Calculations on the reaction Ga(C2H5)3(g) → Ga(C2H5)2* + C2H5* (dissociative adsorption; the two halves go to facing atoms of two dimer rows) at whichever two nearby dimer atoms give the lowest path (bare Si and bare Si) on 2×1-reconstructed clean Si(001) (2.36 nm² supercell) with r²SCAN+rVV10 (remark: a state with two lone dangling bonds may have a lower, spin-polarized form) yield a product-state bond length of the newly formed Ga–Si bond of 2.43 angstrom and a product-state bond length of the newly formed C–Si bond of 1.90 angstrom.